Calculated properties

compound & case & functional & remark & result \\
\hline
charge-compensated Ca-doped tetragonal Hf$_{0.5}$Zr$_{0.5}$O$_{2}$ (P42/nmc) with Ca on 6.25% of cation sites and vacancies on 3.12% of O sites & clamped to the polar phase's (111) plane at 0% biaxial strain, in its own lowest orientation, one quasi-random Hf15Zr15Ca2O62 cell & GGA-PBEsol & not checked against measurements; the tetragonal cell is distorted, and is tetragonal only on average & mean optical permittivity 5.21 \\
rutile-structured TiO$_{2}$ with 2 aluminum substituted for titanium and 1 missing oxygen atom per 16 formula units & lowest arrangement found, (110) film strained 50% of the way to the lattice of SnO2, space group Cm, the ideal rutile cell's axes a ≤ b & GGA-PBEsol & not checked against measurements; the rutile cell can't hold a distortion that may lower it; for one orientation of the dopants & lattice constant a 4.575 Å; lattice constant b 4.575 Å; lattice constant c 3.072 Å; volume per formula unit 32.14 Å³; largest deviation of a cell angle from 90° 1.4 degrees \\
bare Mo(110) slab & reaction C6H17N2Si* + H2O → SiMe2(NMe2)2 + OH* at a full inhibitor layer of bis(dimethylamino)dimethylsilane (bound by SiMe2(NMe2)2 → SiC6H17N2* + ½ H2; 2.0 per nm²), 1.54 nm² cell & r2SCAN+rVV10 & - & H-C distance at the transition state (a bond that the reaction forms) 1.45 Å; O-H distance at the transition state (a bond that the reaction breaks) 1.19 Å; C-Mo distance at the transition state (a bond that the reaction breaks, shorter of two) 2.55 Å; C-Mo distance at the transition state (a bond that the reaction breaks, longer of two) 2.82 Å; N-Mo distance at the transition state (a bond that the reaction breaks, shorter of two) 2.38 Å; N-Mo distance at the transition state (a bond that the reaction breaks, longer of two) 2.51 Å \\
non-crystalline Si$_{3}$N$_{4}$ with 4.3 surface NH$_{2}$ and 4.3 surface NH per square nanometer & reaction [CHO2]* + Ru(tmm)(CO)3 → [CHO2]Ru(tmm)(CO)2* + CO (Ru(tmm)(CO)3 = tricarbonyl(trimethylenemethane)ruthenium) at a full inhibitor layer of HCOOH (bound by HCOOH + NH2* → CHO2* + NH3; 4.3 per nm²), 1.16 nm² cell, gas at 10 Pa & transition-state theory on HSE06-D3(BJ)//r2SCAN+rVV10 & not checked against measurements; an unconfirmed saddle; its edge-sharing tetrahedra may be unusually reactive; one patch of a glass that a learned potential made; the slab has a lower form; with estimated vibrations & log10 of the rate constant of the reaction from the adsorbed state in s⁻¹ (250 °C) -4.6 \\